Q: What does HSE06 ΔSCF on r²SCAN+rVV10 geometries give for a surface Mg atom (bonded to 5 O, and to N of the adsorbate; 0.1 Å above the adsorbate-free surface's top heavy atom) beside intact adsorbed NH3 on clean MgO(100) slab (coverage 0.71 × 10¹⁴ cm⁻²)?
A: The Mg 2p3/2 binding energy shift relative to the substrate peak is 0.45 eV.